- triclinic Nb12MoO33 (P1): DFT (r2SCAN) principal component of the electric field gradient at the molybdenum site 7.28 ×10²¹ V/m², quadrupole asymmetry parameter for molybdenum 0.15, Mo quadrupolar coupling magnitude 3.88 MHz, highest Mo NQR frequency 1.16 MHz